Simulation summary

crystal, case, method, remark, stable charge with the Fermi level at the VBM of Al0.25Ga0.75N [e], stable charge with the Fermi level at the CBM of Al0.25Ga0.75N [e]
an N vacancy near the interface of SiO2 on the polar faces of Al0.25Ga0.75N, "0.7 Å into the Al0.25Ga0.75N from interface 2, the N face, (000-1), of Al0.25Ga0.75N against SiO2, at a site bonded to 1 Al + 2 Ga + 1 Si", r2SCAN meta-GGA, one site in one model; shallow levels aren't counted; the defect moves or rebonds away from this site; includes a wider rearrangement of the stack, 3, 1